Computed values

initially bare rutile GeO2(110), after adsorbing 2.8 HBr per nm², 1.07 nm² cell | r²SCAN+rVV10 (remark: sensitive to the slab's thickness) | valence-band maximum (VBM) of the upper half-slab on the absolute vacuum scale -7.79 eV | vacuum-referenced CBM projected on the upper half of the slab -4.96 eV
hydroxylated monoclinic ZrO2(001), with 7.5 bridging OH per nm², after adsorbing 1.9 HF per nm², 1.07 nm² cell | HSE06//r²SCAN+rVV10 | valence-band maximum (VBM) of the upper half-slab on the absolute vacuum scale -7.70 eV | vacuum-referenced CBM projected on the upper half of the slab -2.29 eV
initially clean rutile SnO2(110) with 4.7 adsorbed HF molecules per nm², surface area of 1.29 nm² per cell | r²SCAN+rVV10 (remark: sensitive to the slab's thickness) | valence-band maximum (VBM) of the upper half-slab on the absolute vacuum scale -8.61 eV | vacuum-referenced CBM projected on the upper half of the slab -5.86 eV
Ge(100)-(2×1), with one Cl on each dimer atom, after adsorbing 12.5 O per nm², 1.28 nm² cell | r²SCAN+rVV10 (remark: a rebuilt layer, which a real surface needn't reach; this method missed its lab check on level shifts) | valence-band maximum (VBM) of the upper half-slab on the absolute vacuum scale -6.16 eV | vacuum-referenced CBM projected on the upper half of the slab -4.76 eV
Br-substituted H/4H-SiC(0001) (one H atop each outermost Si, 1.0 H per nm² replaced), surface area of 0.98 nm² per cell | r²SCAN+rVV10 (remark: on the hexagonally stacked one of this polytype's two terraces; this method missed its lab check on level shifts) | valence-band maximum (VBM) of the upper half-slab on the absolute vacuum scale -6.53 eV | vacuum-referenced CBM projected on the upper half of the slab -3.46 eV
(111) surface of cubic bixbyite In2O3, initially clean, following adsorption of 6.8 HCl nm⁻², surface area of 1.78 nm² per cell | r²SCAN+rVV10 (remark: a rebuilt layer, which a real surface needn't reach) | valence-band maximum (VBM) of the upper half-slab on the absolute vacuum scale -8.14 eV | vacuum-referenced CBM projected on the upper half of the slab -5.20 eV
F-substituted anatase TiO2(001), with 5.5 O/nm² of the initially bare surface replaced by 2 F per O, surface area of 1.28 nm² per cell | r²SCAN+rVV10 (remark: the starting surface has a lower form) | valence-band maximum (VBM) of the upper half-slab on the absolute vacuum scale -9.08 eV | vacuum-referenced CBM projected on the upper half of the slab -6.28 eV
unpassivated Si(111)-2×2 with adatoms and rest atoms, surface area of 1.53 nm² per cell | r²SCAN+rVV10 | valence-band maximum (VBM) of the upper half-slab on the absolute vacuum scale -5.07 eV | vacuum-referenced CBM projected on the upper half of the slab -4.35 eV
initially bare tetragonal SrTiO3(001), SrO-ended, after adsorbing 9.9 HF per nm², 1.21 nm² cell | HSE06//r²SCAN+rVV10 (remark: a rebuilt layer, which a real surface needn't reach) | valence-band maximum (VBM) of the upper half-slab on the absolute vacuum scale -6.96 eV | vacuum-referenced CBM projected on the upper half of the slab -3.39 eV
reconstructed SiO2 (α-cristobalite) (101) with NH2, after adsorbing 2.5 HF per nm², surface area of 1.63 nm² per cell | r²SCAN+rVV10 (remark: the surface is metastable, as it has a lower form) | valence-band maximum (VBM) of the upper half-slab on the absolute vacuum scale -6.10 eV | vacuum-referenced CBM projected on the upper half of the slab -0.87 eV
clean hexagonal La2O3(0001) surface after substitution of 5.8 O nm⁻² by 2 Cl each, surface area of 1.20 nm² per cell | HSE06//r²SCAN+rVV10 (remark: a rebuilt layer, which a real surface needn't reach) | valence-band maximum (VBM) of the upper half-slab on the absolute vacuum scale -7.86 eV | vacuum-referenced CBM projected on the upper half of the slab -2.28 eV
HBr-dosed m-WO3(001), initially clean, at an uptake of 2.8 HBr nm⁻², surface area of 1.08 nm² per cell | r²SCAN+rVV10 | valence-band maximum (VBM) of the upper half-slab on the absolute vacuum scale -7.35 eV | vacuum-referenced CBM projected on the upper half of the slab -6.35 eV